1. amorphous In-Ga-Zn oxide (In:Ga:Zn = 5:1:6), O atom (bonded to 1 In, 1 Ga and 1 Zn at 1.79 to 2.05 Å), defect-free, quenched sample 6: r2SCAN with semicore states (remark: such values missed their lab check; a learned potential made the glass) quadrupole coupling C_Q of ¹⁷O 5.04 MHz
2. near-interface interstitial H atom in the HfO₂-on-GaN(0001) stack, depth 4.6 Å in amorphous HfO₂ from interface 2 (N-polar (0001̄) GaN/a-HfO₂), q = +1: bonded to 1 O, q = -1: bonded to 3 Hf: DFT (r2SCAN) (remark: one site in one model; the same calculation in HSE06 missed its lab check) transition level above valence band of GaN (+1/-1) 2.18 eV
3. reaction Cu(iPr-amd)* → Cu* + iPr-amd* on Al/Cu-terminated η2-CuAl(001) (axes b < c < a), iPr-amd: N,N'-diisopropylacetamidinate: optB88-vdW//rev-vdW-DF2 (remark: this method puts whole depositions too far uphill) reaction energy (each species adsorbed separately) -0.29 eV
4. O vacancy with added S near the interface of SiO₂ on the (001) surface of Si (model 2), 0.8 Å from interface 1 on the Si side: hybrid DFT (HSE06) (remark: one site in one model; shallow levels aren't counted) stable charge across the gap of Si 0.00 e
5. amorphous oxide with a metal composition of In:Ga:Zn = 1:2:1, O atom (bonded to 1 Ga and 3 Zn; 3.26 Å from the defect) at an O vacancy (charge 0; the missing O was bonded to 2 Ga and 2 Zn; nearest metals Ga at 1.3 Å, Zn at 1.8 Å, Zn at 2.0 Å, Ga at 2.4 Å and Ga at 3.2 Å): LAK on r2SCAN geometries (remark: such values missed their lab check; a learned potential made the glass; includes a lasting rearrangement of the glass) quadrupole coupling C_Q of ¹⁷O -2.98 MHz
6. an O vacancy with added N near the interface of monoclinic HfO2(001) on amorphous SiO2, 1.5 Å into the monoclinic HfO2 from interface 1: hybrid DFT (HSE06) (remark: one site in one model; a lower state of another sort isn't counted; includes a wider rearrangement of the stack; not checked against measurements) binding energy (positive if bound) relative to a free N atom (Fermi level at the VBM of monoclinic HfO2) 5.55 eV
7. wurtzite AlN [P63mc], Li on Al's site next to Si on Al's site, charge 0, spin 1/2, about C1 symmetry, nucleus: N with 3 Al at 1.88 to 1.89 Å and 1 Li at 2.36 Å, with the most spin: DD-PBE0 on HSE06 geometries isotropic ¹⁴N hyperfine coupling a 21.7 MHz, axial ¹⁴N hyperfine coupling b (A∥ = a + 2b) 34.7 MHz, quadrupole coupling eQVzz/h of ¹⁴N 5.36 MHz, net spin on the atom (in its Voronoi cell) 0.741 electrons
8. atomic O on O-precovered Ru(101̄5) (11.8 O/nm²), supercell area of 1.35 nm²: rev-vdW-DF2 (remark: the layer rearranges into a higher form than its reference, and a lower one may exist; the search may have missed a lower arrangement of the layer) net Bader charge on the adsorbate -0.73 e, work function change on adsorption 0.18 eV, highest harmonic wavenumber of the adsorbate 573 cm-1
9. MoCl₄* dissociation into MoCl₃* and Cl* on Si-terminated Mo₃Si(110) with 17.7 preadsorbed Mo atoms per nm², supercell area of 1.35 nm²: r2SCAN+rVV10//rev-vdW-DF2 (remark: the same calculation in rev-vdW-DF2 missed its lab check on clean surfaces' barriers; no saddle, as the path falls straight to the products; a reactant or product has no intact minimum) energy of the proposed path's top relative to the gas-phase reactant -7.95 eV
10. hydroxylated wurtzite ZnO(0001) surface with 5.6 OH per nm² in bridge sites, surface Zn atom (bonded to 4 O; 1.3 Å below the adsorbate-free surface's top heavy atom; one of 2 alike) beside intact adsorbed N2H4, θ = 0.92 nm⁻²: r2SCAN+rVV10 (remark: the slab has an unscreened polarization field; a bond of the surface opens) shortest bond length Zn-O 1.96 Å, longest bond length Zn-O 2.06 Å
11. Co(CO)₂ adsorbed on the AlCl-precovered (5.5 nm⁻²), Al/Co-terminated CoAl(110) surface, supercell area of 0.91 nm²: rev-vdW-DF2 (remark: this method missed its lab check on clean surfaces; the layer rearranges into a higher form than its reference, and a lower one may exist) formation energy (against Co(s), CH4(g), H2O(g) and H2(g)) 2.01 eV
12. one W atom adsorbed on Ta(110) containing 25 at.% W in the topmost layer: DFT (PBEsol) (remark: the same calculation in r2SCAN+rVV10 missed its lab check on metal adatoms; the added element's arrangement is assumed) adsorption energy from the free atom (negative if bound) -7.627 eV
13. monoclinic ZrO2 [P21/c], Ge on Zr's site next to Ta on Zr's site, charge 0, spin 1/2, about C1 symmetry, nucleus: Zr with 7 O at 2.05 to 2.28 Å, 3.65 Å from the atom with the most spin: r2SCAN on HSE06 geometries (remark: hardly checked against measurements for such a metal; this charge is never the stable one; the isotropic part lacks core polarization; in a test radical the isotropic part was over 25% off the all-electron value) axial ⁹¹Zr hyperfine coupling b (A∥ = a + 2b) -1.38 MHz
14. rs-MgO (16-f.u. supercell, 4 Mg replaced with Zn), one quasi-random cell, stress-free, space group Fmm2, pseudocubic axes a ≤ b ≤ c: DFT (LDA) (remark: not checked against measurements; includes local shifts around the defects) mean polar displacement of Mg along a 0.000 Å, mean polar displacement of Mg along b 0.000 Å, mean polar displacement of Mg along c 0.000 Å, ionic polarization from formal charges 0.1 μC/cm²
15. gas-phase dissociative electron attachment e⁻ + Sn(Me-amd)2 → Sn(Me-amd) + Me-amd⁻, Me-amd: N,N'-dimethylacetamidinato: B2GP-PLYP-D3(BJ)//ωB97X-D3(BJ) (remark: not checked against measurements) thermochemical threshold energy at 0 K 1.49 eV
16. amorphous In-Ga-Zn oxide (In:Ga:Zn = 1:4:1), O atom (bonded to 1 In and 2 Ga; 2.59 Å from the defect) at an O vacancy holding one H (charge -1; as H on metal; the missing O was bonded to 1 In and 3 Ga; nearest metals Ga at 1.8 Å, Ga at 2.0 Å, In at 2.5 Å, Ga at 2.5 Å and Ga at 3.1 Å): HSE06 on r2SCAN geometries (remark: such values missed their lab check; a learned potential made the glass; metals trap two of the electrons, and in HSE06 such forms are almost never as stable as charge +1) quadrupole coupling C_Q of ¹⁷O 5.76 MHz
17. bare RuO₂(110) surface, ordered monolayer of the phosphonic acid C12H27O3P (R-PO(OH)2 → RPO3H* + H*, R = dodecyl, H* on a surface anion), 5.1 molecules per square nanometre, with 2 in the computational cell: BEEF-vdW on rev-vdW-DF2 geometries (remark: not checked against measurements; r2SCAN+rVV10's magnetism here may be an artefact; not every molecule is bonded to the surface; protons moved, so the layer isn't quite the equation's product; without spin, though the layer may be magnetic) reaction energy per molecule (from the uncoated surface and the gas, negative if favourable) -2.57 eV
18. dititanium nitride [No. 136], point defect Cr_Ti: DFT (r2SCAN) magnetic moment of Cr 2.19 μB, relaxation volume -2.7 Å³, shortest Cr-N distance 2.01 Å
19. amorphous gallium zinc oxide with an atomic Ga:Zn ratio of 5:1, O atom (neighbours Ga at 1.79 Å (which has 4 O), Ga at 1.91 Å (5 O), Ga at 2.01 Å (4 O); 2.52 Å from the defect) at interstitial H (charge -1; as H on metal; nearest metals Ga at 1.6 Å, Ga at 2.3 Å, Ga at 2.6 Å, Ga at 3.0 Å and Ga at 3.2 Å): LAK on r2SCAN geometries (remark: such values missed their lab check; a learned potential made the glass; usually not the lowest form at this charge) quadrupole coupling C_Q of ¹⁷O 5.20 MHz, field-gradient asymmetry η 0.69
20. diamond-cubic Ge [Fd-3m], interstitial C, at the measured lattice, charge +1, spin 1/2, about C2v symmetry, nucleus: Ge with 1 C at 1.95 Å and 3 Ge at 2.43 to 2.55 Å, 1.95 Å from the atom with the most spin, mean of 2 alike: PBEsol on HSE06 geometries (remark: the isotropic part lacks core polarization) isotropic ⁷³Ge hyperfine coupling a 5.48 MHz, axial ⁷³Ge hyperfine coupling b (A∥ = a + 2b) 0.41 MHz
21. polar orthorhombic (Pca21) HfO2 with Al on 6.25% of the cation sites and W on 3.12% of the cation sites, stress-free, one quasi-random Hf29Al2WO64 cell, uniform polarization reversal with the polar and spacer layers swapping roles: r2SCAN+rVV10 (remark: not checked against measurements) switching barrier 44.4 meV per formula unit, energy of the reversed state relative to the start, with the dopants left in place 10.4 meV per formula unit, spontaneous polarization (half the charge switched along c) 45.8 μC/cm²
22. 3C-silicon carbide [No. 216], point defect Ag_Si, 3C polytype, charge 0, spin 3/2, about Td symmetry, nucleus: C with 4 Si at 1.88 to 1.89 Å, 4.78 Å from the atom with the most spin, mean of 12 alike: DD-PBE0 on HSE06 geometries isotropic ¹³C hyperfine coupling a 4.74 MHz, axial ¹³C hyperfine coupling b (A∥ = a + 2b) 1.44 MHz, net spin on the atom (in its Voronoi cell) 0.038 electrons
23. B on Si's site with added H near the interface of pseudomorphic Si0.75Ge0.25 on Si(001), 7.5 Å from interface 1 on the Si side: HISS (remark: one site in one model; the passivant doesn't stay bonded at the defect; not checked against measurements) binding energy (positive if bound) relative to a free H atom (charge -1 before and after) 0.18 eV
24. single-layer SnSe₂ stacked on polar single-layer CuBiP₂Se₆, (√3×√3)R30° on (1×1), polar layer strained to fit, with SnSe₂ on its Cu-bearing face and its dipole pointing toward that face: optB86b-vdW (remark: not checked against measurements) electrostatic potential step (vacuum above minus below) 0.088 V